DFT results

| compound | space group | theory | remark | formation energy per atom [eV atom⁻¹] |
|---|---|---|---|---|
| Cd4S2SeTe | R3m, No. 160 | DFT-PBEsol | - | -0.51 |
| K2TaNbO6 | P4/mmm, No. 123 | DFT (LDA) | doubtful: it includes the strain energy of another functional's geometry | -2.98 |